DFT results

Within r2SCAN + T-matrix and Boltzmann transport, the Au interstitial in cubic indium phosphide (F-43m) (charge state +1, free-carrier scattering neglected, defect concentration 1 × 10²⁰ cm⁻³) (remark: this method missed its lab check on dopants that give free carriers; the defect's scattering is probably a little low) is found to have a thermal conductivity (lattice part, 200 K) of 20.2 W/m·K, a thermal conductivity (lattice part, 400 K) of 12.8 W/m·K and a thermal conductivity (lattice part, 600 K) of 9.56 W/m·K.
The F interstitial in alpha-alumina (defects of charge +1 at 1×10²⁰ cm⁻³, no scattering by free electrons or holes, mean over crystal directions) was studied in HSE06 (partly with r2SCAN force constants) + T-matrix and Boltzmann transport (remark: the same calculation in r2SCAN missed its lab check on dopants that give free carriers; the defect's scattering is probably a little low; may not be converged in the phonon mesh), where its thermal conductivity (lattice part, 200 K) equals 45.2 W/m·K, its thermal conductivity (lattice part, 400 K) equals 21.0 W/m·K and its thermal conductivity (lattice part, 600 K) equals 14.4 W/m·K.
Within HSE06 (partly with r2SCAN force constants) + T-matrix and Boltzmann transport, Cr incorporated on the C sublattice in 3C-silicon carbide (F-43m) (net charge +2, 2 unpaired e⁻, Cr relaxes off-site to a V-Cr_i-like complex, 1E20 defects/cc, no scattering by free electrons or holes) (remark: the same calculation in r2SCAN missed its lab check on dopants that give free carriers; the defect's scattering is probably a little low; leaves out scattering by the defect's spin or reorientation; may not be converged in the phonon mesh; from a small supercell, whose images affect the defect strongly; the force constants are rough) is found to have a thermal conductivity (lattice part, 200 K) of 208 W/m·K, a thermal conductivity (lattice part, 400 K) of 132 W/m·K and a thermal conductivity (lattice part, 600 K) of 101 W/m·K.
Within r2SCAN + T-matrix and Boltzmann transport, interstitial Pt in zinc-blende GeSi (F-43m) (ordered model, neutral, 1e20 defects/cm³) (remark: this method missed its lab check; may not be converged in the phonon mesh; the real, disordered material conducts heat much less well; rough, as an atom is too loosely held to be harmonic) is found to have a thermal conductivity (lattice part, 200 K) of 36.4 W/m·K, a thermal conductivity (lattice part, 400 K) of 23.6 W/m·K and a thermal conductivity (lattice part, 600 K) of 18.9 W/m·K.
The B interstitial in hexagonal gallium nitride (defects of charge +1 at 1×10²⁰ cm⁻³, no scattering by free electrons or holes, mean over crystal directions) was studied in r2SCAN + T-matrix and Boltzmann transport (remark: this method missed its lab check on dopants that give free carriers; the defect's scattering is probably a little low), where its thermal conductivity (lattice part, 200 K) equals 179 W/m·K, its thermal conductivity (lattice part, 400 K) equals 95.7 W/m·K and its thermal conductivity (lattice part, 600 K) equals 68.5 W/m·K.
Within PBEsol (partly with r2SCAN force constants) + T-matrix and Boltzmann transport, interstitial Co in cubic BAs (F-43m) (charge +1, 2 unpaired electrons, no free-carrier scattering, 1e20 defects/cm³) (remark: the same calculation in r2SCAN missed its lab check on dopants that give free carriers; leaves out scattering by the defect's spin or reorientation; from a small supercell, whose images affect the defect strongly) is found to have a thermal conductivity (lattice part, 200 K) of 218 W/m·K, a thermal conductivity (lattice part, 400 K) of 124 W/m·K and a thermal conductivity (lattice part, 600 K) of 95.2 W/m·K.
Fe incorporated on the B sublattice in c-boron nitride (charge state -2, 3 unpaired electrons, free-carrier scattering neglected, defect concentration 1 × 10²⁰ cm⁻³) was studied in PBEsol (partly with r2SCAN force constants) + T-matrix and Boltzmann transport (remark: the same calculation in r2SCAN missed its lab check on dopants that give free carriers; the defect's scattering is probably a little low; leaves out scattering by the defect's spin or reorientation; from a small supercell, whose images affect the defect strongly), where its thermal conductivity (lattice part, 200 K) equals 523 W/m·K, its thermal conductivity (lattice part, 400 K) equals 283 W/m·K and its thermal conductivity (lattice part, 600 K) equals 237 W/m·K.